Computed values

L10 NiFe (space group P4/mmm) by RPBE → average DOS within approximately ±0.2 eV of the Fermi level 0.656 states/eV per atom, avg. Fermi velocity vF 4.743 10⁵ m/s, spin polarization near the Fermi level -53.80 %, largest atomic spin magnetic moment 2.716 Bohr magnetons [expt.: Fe0.5Ni0.5 (alloy, Fm-3m): ordered moment 2.6 μB (for Fe, neutron diffraction and magnetometry)]
Ti2CN (space group Pmm2), +1.6% uniaxial strain along [010] by rSCAN → average DOS within approximately ±0.2 eV of the Fermi level 0.650 states/eV per atom, avg. Fermi velocity vF 2.465 10⁵ m/s
cubic Fe (iron) (space group Fm-3m), under biaxial strain of -0.8% in the (001) plane by DFT-PBE (remark: doubtful) → average DOS within approximately ±0.2 eV of the Fermi level 1.712 states/eV per atom, avg. Fermi velocity vF 3.549 10⁵ m/s, E_strained − E_unstrained 1.713 meV atom⁻¹, mean biaxial stress (tension positive) -3.628 GPa
monoclinic GeSSe (space group P2/m) by DFT (LDA) → average DOS within approximately ±0.2 eV of the Fermi level 0.170 states/eV per atom
tetragonal Sr2RuFeO6 (space group P4/mmm) by rVV10 → average DOS within approximately ±0.2 eV of the Fermi level 0.487 states/eV per atom, largest atomic spin magnetic moment 2.773 Bohr magnetons
trigonal GaB2N2Sb (space group P3m1) by LAK → average DOS within approximately ±0.2 eV of the Fermi level 0.130 states/eV per atom
BC8 germanium by GFN1-xTB (tight binding) → average DOS within approximately ±0.2 eV of the Fermi level 0.168 states/eV per atom
hexagonal ZrN (zirconium nitride) (space group P63/mmc), uniaxial strain ∥ [1-100]: -2% by DFT-PBEsol → average DOS within approximately ±0.2 eV of the Fermi level 0.281 states/eV per atom
trigonal Ge3Sn2C3 (space group P3m1), at 6 gigapascals by DFT-PBE → average DOS within approximately ±0.2 eV of the Fermi level 0.308 states/eV per atom
cubic TiCo2Hg (space group Fm-3m), in the TiCo2Sn lattice by DFT-PBEsol (remark: doubtful) → average DOS within approximately ±0.2 eV of the Fermi level 0.428 states/eV per atom
NbN (space group P63mc) by optB86b-vdW → average DOS within approximately ±0.2 eV of the Fermi level 0.294 states/eV per atom, avg. Fermi velocity vF 3.044 10⁵ m/s, ΔE relative to P63/mmc (form 1) 245.1 meV atom⁻¹
cubic AuBe (space group Pm-3m) by DFT-PBEsol → average DOS within approximately ±0.2 eV of the Fermi level 0.233 states/eV per atom, avg. Fermi velocity vF 13.29 10⁵ m/s, polycrystalline shear modulus in the Voigt-Reuss-Hill approximation 53.68 GPa, Hill Young's modulus EH 145.5 GPa, total-energy difference E − E_P213 24.39 meV atom⁻¹
orthorhombic PtInPb (space group Imma) by DFT (LDA) → average DOS within approximately ±0.2 eV of the Fermi level 0.268 states/eV per atom
WVS3Se (space group P3m1), +3% uniaxial strain along [11-20] by DFT (r2SCAN) → average DOS within approximately ±0.2 eV of the Fermi level 0.098 states/eV per atom, spin polarization near the Fermi level -53.41 %, largest atomic spin magnetic moment 1.007 Bohr magnetons
tetragonal Ti2TaNbRu4 (space group P4/mmm), uniaxial strain ∥ [110]: -1% by DFT (r2SCAN) (remark: doubtful) → average DOS within approximately ±0.2 eV of the Fermi level 0.757 states/eV per atom
trigonal CV2 (space group P-3m1), +2.25% (0001) biaxial strain, out-of-plane dimension fixed by DFT (r2SCAN) → average DOS within approximately ±0.2 eV of the Fermi level 0.455 states/eV per atom, avg. Fermi velocity vF 2.275 10⁵ m/s, E_strained − E_unstrained 19.84 meV atom⁻¹, mean biaxial stress (tension positive) 12.38 GPa
monoclinic Pd4GeSi3 (space group Pm), under biaxial strain of +3.6% in the (001) plane by DFT-PBEsol → average DOS within approximately ±0.2 eV of the Fermi level 0.237 states/eV per atom, E_strained − E_unstrained 24.84 meV atom⁻¹, mean biaxial stress (tension positive) 7.039 GPa
SbBiCl4I4 (space group Pmmm) by PBE+D3(BJ) → average DOS within approximately ±0.2 eV of the Fermi level 0.628 states/eV per atom
ZrCl3 (space group P63/mcm), +0.8% biaxial strain in the (0001) plane by DFT (LDA) (remark: doubtful: the k-points may have missed a band edge, or a crossing of bands) → average DOS within approximately ±0.2 eV of the Fermi level 0.339 states/eV per atom
Li2Cl3 (space group R-3c) by DFT-PBEsol → average DOS within approximately ±0.2 eV of the Fermi level 0.688 states/eV per atom
monoclinic IrCoGeSi (space group P21), uniaxial strain ∥ [100]: -0.75% by LAK (remark: doubtful) → average DOS within approximately ±0.2 eV of the Fermi level 0.208 states/eV per atom
MoVS3Se (space group P3m1), -2.4% biaxial strain in the (0001) plane by PBE+D3(BJ) → average DOS within approximately ±0.2 eV of the Fermi level 0.397 states/eV per atom, spin polarization near the Fermi level -25.78 %, largest atomic spin magnetic moment 0.582 Bohr magnetons, E_strained − E_unstrained 15.89 meV atom⁻¹, mean biaxial stress (tension positive) -6.200 GPa
alpha-hafnium, under biaxial strain of +0.75% in the (10-10) plane by DFT-PBE → average DOS within approximately ±0.2 eV of the Fermi level 0.793 states/eV per atom, avg. Fermi velocity vF 3.928 10⁵ m/s, E_strained − E_unstrained 1.863 meV atom⁻¹, mean biaxial stress (tension positive) 1.527 GPa
hexagonal HfSTe (space group P-6m2) by optB88-vdW → average DOS within approximately ±0.2 eV of the Fermi level 0.477 states/eV per atom